otherwise H-covered Si(110), reaction PH3(g) → PH2* + H* (dissociative adsorption; PH2 goes to the Si atom and H to the Ge atom) at two bonded surface atoms (bare Si and bare Ge), 1.25 nm² cell by transition-state theory on HSE06-D3(BJ)//r²SCAN+rVV10 with a ωB97M-V cluster correction (remark: r2SCAN+rVV10 missed its lab check on barriers) → log k (base 10, s⁻¹) referenced to the adsorbed state, T = 800 °C 8.2, log k (base 10, s⁻¹) referenced to the adsorbed state, T = 1000 °C 9.0
Cl/Si(001)-(2×1) with ε∥ = −3.0%, reaction SiCl2(g) + Cl* → SiCl3* (insertion in a surface bond) at a surface Si atom, surface cell area 2.22 nm² by transition-state theory on ωB97M-V//r²SCAN+rVV10 with a CCSD(T) cluster correction (remark: not checked against measurements) → log k (base 10, s⁻¹) referenced to the adsorbed state, T = 800 °C 8.3
alpha-cristobalite SiO2 (101) surface, single silanol coverage 4.9 /nm², reaction O-Hf(NEtMe)3* + HCOOH → O-Hf(NEtMe)2(O2CH)* + HNEtMe (co-reactant's ligand exchange; following O-H* + Hf(NEtMe)4 → O-Hf(NEtMe)3* + HNEtMe; the grafted Hf is bonded to one O and one OH of the surface), surface cell area 1.63 nm² by transition-state theory on r²SCAN+rVV10 (remark: this method missed its lab check on barriers; a higher saddle may lie on the way; a lower path may exist; the saddle may be that of another motion) → log k (base 10, s⁻¹) referenced to the adsorbed state, T = 300 °C 7.8, log k (base 10, s⁻¹) referenced to the adsorbed state, T = 400 °C 8.5
bilayer-stepped 4H-SiC(0001), otherwise H-saturated, reaction NH2* → NH* + H* (decomposition of an adsorbed fragment; the group's H moves to a surface C atom that is two bonds from its site) at two neighbouring atoms of a step's edge (C-NH2 and bare C), surface cell area 2.62 nm² by transition-state theory on rev-vdW-DF2//r²SCAN+rVV10 (remark: r2SCAN+rVV10 missed its lab check on barriers; the reference surface relaxed to a lower form) → lg(k/s⁻¹) at 1100 °C 9.6, lg(k/s⁻¹) at 1350 °C 10.2, lg(k/s⁻¹) at 1600 °C 10.5